First-principles data

According to optB88-vdW//rev-vdW-DF2, the reaction Ir(CH2CHCHCH2)(Cp)* → Ir(Cp)* + CH2CHCHCH2* on Ir(111) precovered with 5.6 NH per nm² (surface cell area 1.61 nm²) (remark: the same calculation in rev-vdW-DF2 missed its lab check on clean surfaces' barriers; the layer has a lower arrangement that the search missed; counts from the reactant's rearranged layer; the top may be too high, as its layer is in a higher form than the reactant's; the search may have missed a lower arrangement of the layer; DFT didn't follow the whole path; it binds differently on the clean surface; the clean surface's value is doubtful) has an energy of the transition state less that on the clean surface, both relative to the gas of 1.60 eV.
At the RPBE//rev-vdW-DF2 level, conversion of adsorbed Mo((CH3)3CN)2(N(CH3)2)2 into Mo(CH3C(CH2)(CH3)N)((CH3)3CN)(N(CH3)2)2 and an H atom, both adsorbed, on molybdenum (321) precovered by 5.4 Si atoms per square nanometre (surface cell area 1.67 nm²) (remark: the clean surface was searched harder than the layer) shows an energy of the transition state less that on the clean surface, both relative to the gas of 1.31 eV.
According to optB88-vdW//rev-vdW-DF2, the reaction Ru(CH3)Cp(CO)2* → Ru(CH3)Cp(CO)* + CO* on Ru(0001) precovered with 1.9 (Cp) per nm² (surface cell area 1.59 nm²) (remark: the same calculation in rev-vdW-DF2 missed its lab check on clean surfaces' barriers; the clean surface's value is doubtful) has an energy of the transition state less that on the clean surface, both relative to the gas of 0.02 eV.
At the r2SCAN+rVV10//rev-vdW-DF2 level, the reaction Rh(CH2CHCH2)3* → Rh(CH2CHCH2)2(CH2CHCH)* + H* on Rh(211) precovered with 7.3 CO per nm² (1.78 nm² cell) (remark: the same calculation in rev-vdW-DF2 missed its lab check on clean surfaces' barriers; the barrier may be too high, as the path starts above the reactants' lowest state; the slab's lower magnetic state isn't used; it binds differently on the clean surface) shows an energy of the transition state less that on the clean surface, both relative to the gas of 2.03 eV.